According to r²SCAN+rVV10, an O atom (in CHO2; bonded to C; accepting 2 H bonds from O) of reacted HCOOH (split into CHO2 (on Hf) and H (on O)) on hydroxylated monoclinic HfO2(001) surface (7.6 bridging OH/nm²) (coverage 0.95 per nm²) (remark: other products may be lower) has a bond length O-C of 1.24 Å, a shortest hydrogen-bond length from H to its acceptor (accepted from O) of 1.59 Å and a height above the adsorbate-free surface's top heavy atom of 2.0 Å.